Computed values

Calculations on Pd on Zr's site in monoclinic ZrO2 (P21/c) (net spin 0 μB at charge -2 and 1 μB at charge -3) with r2SCAN + one-dimensional multiphonon theory with HSE06 coupling (remark: other routes probably dominate; such values missed their lab check badly, and real capture can be far faster) yield an electron capture cross section by direct multiphonon emission at 300 K for the defect in charge state -2 of 1.3e-21 cm².